Simulation summary

| Formula | Space group | System | Theory | Calculated energy gap [eV] |
|---|---|---|---|---|
| Y5Pd4Ga | P4/mmm | (110) surface, 7.4 Å film | hybrid DFT (HSE06) | 0.00 |
| Ti2Mo | I4/mmm, No. 139 | (001) surface plane, thickness t = 9.4 Å | DFT (r2SCAN) | 0.00 |